trigonal SnGe₁₄C (space group P3m1, #156), neutral Cᵢ, 48-atom simulation cell; HSE12s; D(E) averaged from about 0.4 eV below to about 0.4 eV above EF: 0.052 states/eV per atom
tetragonal zirconium niobium nitride (ZrNbN) (space group P4/nmm, #129), (110) surface, 9.3 Å slab; DFT (PBEsol); theoretical electronic band gap: 0.00 eV
tetragonal Ti-Pt-Al compound TiPt₂Al (space group P4/mmm, #123), neutral Va_Ti, supercell size: 32 atoms, reference: pure elements; r²SCAN+SOC (remark: doubtful: it includes the strain energy of another functional's geometry); formation energy: 2.02 eV
monoclinic ordered LaIn₀.₅Ga₀.₅O₃ (space group P2₁/c, #14); DFT (PBEsol); V/N: 12.9 Å³ per atom